We ran HSE06 on Ge on Al's site in a stack of amorphous Al₂O₃ between Mo(110) electrodes with 6.2 more O per nm² (2.4 Å from the electrode's outer plane at interface 1, at a site bonded to 5 O, 8.9×10¹³ per cm²) (remark: one site in one model; includes a wider rearrangement of the stack; a hybrid's energy for a metal is a doubtful reference; not checked against measurements) and found that its formation energy at the electrode's Fermi level (against Ge and fcc Al) is 3.62 eV.

When substitutional Sr_Hf in a Mo(110)/m-HfO₂(010)/Mo(110) stack with 5.6 excess O atoms per nm² (2.9 Å from the electrode's outer plane at interface 1, at a site bonded to 7 O, 9.4×10¹³ per cm²) is calculated with HSE06 (remark: one site in one model; a hybrid's energy for a metal is a doubtful reference; not checked against measurements), the formation energy at the electrode's Fermi level (against fcc Sr and hcp Hf) is 1.84 eV.

When Cl doping on the O site in an amorphous HfO₂ capacitor stack with Ru(0001) electrodes on both sides (8.6 Å from the electrode's outer plane at interface 1, in the amorphous HfO2, at a site bonded to 3 Hf, 10.5×10¹³ per cm²) is calculated with HSE06 (remark: one site in one model; includes a wider rearrangement of the stack; run without spin; not checked against measurements), the formation energy at the electrode's Fermi level (against Cl2 molecules and O2 molecules) is 1.49 eV.

We ran LAK on interstitial B in an amorphous HfO₂/amorphous SiO₂ stack between TiN(001) electrodes with 1.7 extra O per nm² (1.5 Å from the electrode's outer plane at interface 1 (with the amorphous HfO2), 8.6×10¹³ per cm²) (remark: one site in one model; includes a wider rearrangement of the stack; not checked against measurements) and found that its formation energy at the electrode's Fermi level (against α-rhombohedral B) is 2.06 eV.